formula  theory  remark  result
the reaction cyclo[C(CHCH3)CHCHCHCHCH]* + O* → cyclo[C(CHCH2)CHCHCHCHCH]* + OH* on Ru(10-11)  harmonic transition-state theory on r2SCAN+rVV10//rev-vdW-DF2  the same calculation in rev-vdW-DF2 missed its lab check on barriers  log10 of the forward rate constant in s⁻¹ at 200 °C, per site at unit coverages 0.3; log10 of the forward rate constant in s⁻¹ at 300 °C, per site at unit coverages 2.5; log10 of the forward rate constant in s⁻¹ at 400 °C, per site at unit coverages 4.0; log10(k_rev/s⁻¹) at 300 °C, per site at unit coverages 1.9
the reaction MoCl* → Mo* + Cl* on Mo(110)  harmonic transition-state theory on optB88-vdW//rev-vdW-DF2  the same calculation in rev-vdW-DF2 missed its lab check on barriers  log10(k1/s⁻¹), forward step, T = 200 °C 11.7; log10(k1/s⁻¹), forward step, T = 300 °C 11.9; log10(k1/s⁻¹), forward step, T = 400 °C 12.0; log10(k_rev/s⁻¹) at 300 °C, per site at unit coverages 9.6